Task: estimate the r2SCAN+U result for Mn3Cr3O8 [C2/m, No. 12].
Answer: net magnetic moment μ 0.21 μ_B/atom